Simulation summary

| Compound | Symmetry | Method | Remark | Result |
|---|---|---|---|---|
| AlGa₃S₄F₄ | P3m1, No. 156 | rVV10 | - | hole conductivity effective mass (directional harmonic mean) 1.813 mₑ; shear modulus (VRH average) 19.38 GPa; Hill Young's modulus EH 49.62 GPa; elastic stiffness constant C11 95.65 GPa; elastic stiffness constant C12 32.94 GPa; elastic stiffness constant C13 18.78 GPa |
| MgAg₂SiTe₃S | Cm, No. 8 | r2SCAN meta-GGA | - | hole conductivity effective mass (directional harmonic mean) 0.558 mₑ; shear modulus (VRH average) 15.03 GPa; Hill Young's modulus EH 40.71 GPa; mixing enthalpy with respect to I4̄2m MgAg₂SiTe₄ and I4̄2m MgAg₂SiS₄ 21.17 meV atom⁻¹; ν (Hill average) 0.354; longitudinal sound speed in the polycrystalline material 3.659 km/s |
| Ca₅ZnO₆ | C2/m, No. 12 | r2SCAN+D3(BJ) | doubtful | hole conductivity effective mass (directional harmonic mean) 1.288 mₑ |
| HfCrRuAl | F4̄3m, No. 216 | r2SCAN meta-GGA | doubtful: the gap is so narrow that the bands may be inverted | hole conductivity effective mass (directional harmonic mean) 0.134 mₑ |
| Ca2SCl2 | R-3m | r2SCAN+D4 | - | hole conductivity effective mass (directional harmonic mean) 1.048 mₑ |
| Cs₂TlAs | P2₁/m, No. 11 | SCAN | doubtful: the gap is so narrow that the bands may be inverted | hole conductivity effective mass (directional harmonic mean) 0.637 mₑ |
| Cu₂CdSiS₃Se | Cm, No. 8 | r2SCAN-L | - | hole conductivity effective mass (directional harmonic mean) 0.569 mₑ |
| Ag2CrGaF8 | Cmmm | DFT (PBEsol) | doubtful | hole conductivity effective mass (directional harmonic mean) 4.417 mₑ |